formula	symmetry	system	method	remark	result
SrLi4As2 (11-20) surface	No. 166	8.7 Å film	mBEEF	-	CBM depth below vacuum 2.40 eV
SrSc2FeO6	R-3	-	OFR2	-	density of electronic states g(E) within roughly 0.4 eV on either side of the Fermi level 0.231 states/eV per atom; spin polarization near EF -97.65 %; maximum spin magnetic moment on a single atom 1.810 Bohr magnetons
Hf3La2O9	No. 197	vanadium-on-Hf substitution, 1 in 6	HSE	doubtful: it includes the strain energy of another functional's geometry	substitution energy E_sub 2.79 eV
FeSeO4 (iron(II) selenate)	No. 31	-	HSE	not the ground state	cell volume per atom 12.3 Å^3/atom
CuY3Mg3Ge2 (10-10) surface	No. 189	12.4 Å film	PET-MAD-S 1.6 (machine-learned potential)	-	surface energy 1.31 J/m^2
AlCr2VB4	No. 47	neutral N_i, 32-atom cell, from the pure elements	r²SCAN	-	formation enthalpy 0.35 eV
VTe5	No. 63	-	rVV10	doubtful	spin polarization near EF 42.84 %
GaZnBa (11-20) surface	No. 194	10.9 Å film	PET-OMat-S (machine-learned potential)	-	surface energy 0.55 J/m^2
ilmenite-type sodium manganese trichloride (10-11) surface	-	10.8 Å film	PET-OMat-S (machine-learned potential)	-	surface energy 0.20 J/m^2
Pb2CsCl5 (100) surface	No. 71	4.3 Å film	r²SCAN	-	CBM depth below vacuum 2.36 eV
Cu4AuGd	No. 216	Fe_Cu, 1 in 16	GGA-PBEsol	-	substitution energy E_sub 0.89 eV
HgNaCsTe2 (100) surface	No. 119	4.8 Å film	GGA-PBEsol	-	CBM depth below vacuum 2.96 eV
HfWTe3S	No. 8	-	rVV10	doubtful: the cell and its end members may not have kept one structure	formation energy referenced to the Cm phases of WHfTe4 and WHfS4 23.50 meV atom⁻¹
CdBaAsF (100) surface	No. 129	8.8 Å film	DFT-LDA	-	ionization potential 3.78 eV
Au3La2	No. 139	Pt_Au (next to 6 Au and 8 La), 1 in 15	r2SCAN+SOC	-	density of electronic states g(E) within roughly 0.4 eV on either side of the Fermi level 0.566 states/eV per atom
NiCuCo3	No. 8	-	PET-OMat-S (machine-learned potential)	-	GH 80.99 GPa; VRH-averaged elastic modulus E 211.4 GPa; highest phonon frequency at q = 0 for the cell used in the calculation 261.9 cm^-1; formation energy referenced to the I4/m phases of Co4Ni and Cu4Ni 68.45 meV atom⁻¹; Voigt-Reuss-Hill Poisson ratio ν_VRH 0.305; vL (polycrystal) 5.661 km/s
Al3RhIr2Zr3	No. 189	-	r2SCAN+SOC	-	density of electronic states g(E) within roughly 0.2 eV on either side of the Fermi level 0.536 states/eV per atom
Ir2Ti2SiGe	No. 187	-	PET-MAD-S 1.6 (machine-learned potential)	-	bulk modulus K 169 GPa
BiPdCa (100) surface	No. 62	7.4 Å film	r2SCAN+SOC	-	density of electronic states g(E) within roughly 0.2 eV on either side of the Fermi level 0.648 states/eV per atom
Na3Ca3InP4	P63mc	Li substituting for Na, 1 in 12	HSE	doubtful: it includes the strain energy of another functional's geometry	substitution energy E_sub -0.19 eV
Ga3LaMg4	No. 123	neutral Ga_Mg, 32-atom cell	r²SCAN	-	mean outward relaxation of the nearest neighbours around the defect -0.050 Å; largest displacement magnitude among host-lattice atoms 0.096 Å
CsC	No. 62	P_C (6-fold site), 1 in 16	GGA-PBEsol	-	theoretical max. energy gap near EF 1.747 eV; theoretical energy gap between occupied and unoccupied states 0.151 eV
IrScY	No. 157	Hf_Y, 1 in 9	r²SCAN	-	lattice parameter a 7.141 Å; unit-cell parameter c 4.397 Å; doped-site bond distance d_avg, averaged over the 15 nearest neighbours 3.271 Å; change in average atomic volume -0.965 %
PdTiZr	No. 123	-	PET-OMAD-S (machine-learned potential)	-	single-crystal elastic constant C44 74.31 GPa; Voigt-Reuss-Hill Poisson ratio ν_VRH 0.340; vL (polycrystal) 4.970 km/s; vt (polycrystal) 2.447 km/s; θD^el 315.2 K